| formula | symmetry | system | theory | result |
|---|---|---|---|---|
| AuCuRu4Sc6 | I4/mmm | under +4.5% shear between [100] and [001] | MACE-MPA-0 (machine-learned potential) | strain energy Es 5.051 meV/atom; stress in shear 2.120 GPa |
| Pb2BiNaO6 | C2/m | - | HSE06 | cell volume per atom 16.9 Å3/atom |
| ZrAl2MgO6 | P-3m1 | - | PBEsol | cell volume per atom 10.6 Å3/atom |
| AuCuBa4Sb2 | P4/mmm | - | LDA | calculated smallest direct gap 0.768 eV |